compound  symmetry  system  method  remark  result
BaCaAg4  Pmmm  1 + 1 superlattice  PBEsol+D3(BJ)  doubtful: it relaxed to a cell whose proportions differ from the given one's by over 8%  E_form -0.16 eV per atom
Mg1 Mn1 O8 W2  P2  1:1 superlattice  GGA-PBEsol  not the ground state  net magnetization 0.42 μB/atom